First-principles data

Q: What does G₀W₀@r2SCAN give for CaNi₂H₂ [I4/mmm, #139] (start: r²SCAN)?
A: The quasiparticle weight Z at the Fermi level by G0W0 from r2SCAN is 0.57, the narrowing of the bands at the Fermi level by G0W0 from r2SCAN is 23 % and the occupied bandwidth by G0W0 from r2SCAN is 10.27 eV.

Q: What does G₀W₀@r2SCAN give for CuBi [P2₁/c, #14] (start: r²SCAN)?
A: The quasiparticle weight Z at the Fermi level by G0W0 from r2SCAN is 0.73, the narrowing of the bands at the Fermi level by G0W0 from r2SCAN is 4 % and the occupied bandwidth by G0W0 from r2SCAN is 13.73 eV.

Task: estimate the G₀W₀@r2SCAN result for NbRu₆Ga₅ [Cmmm, #65] (start: r²SCAN).
Answer: quasiparticle weight Z at the Fermi level by G0W0 from r2SCAN 0.69, narrowing of the bands at the Fermi level by G0W0 from r2SCAN 5 % and occupied bandwidth by G0W0 from r2SCAN 11.13 eV

Q: What does G₀W₀@r2SCAN give for ZrNbO₄ [I4₁md, #109] (start: r²SCAN)?
A: The quasiparticle weight Z at the Fermi level by G0W0 from r2SCAN is 0.54, the narrowing of the bands at the Fermi level by G0W0 from r2SCAN is 10 % and the occupied bandwidth by G0W0 from r2SCAN is 0.53 eV.